At the DFT (PBEsol) level, Mn₈N (111) in Fm3̄m (t_film = 16.5 Å) (remark: doubtful) shows an E_surf of 3.17 J/m2.